Simulation summary

Ti(OiPr)4 adsorbed on W(110), with half a layer of O in threefold hollows (2×1), coverage 0.59 per nm², intact by rev-vdW-DF2 → shortest bond from adsorbate O to surface W 2.13 angstrom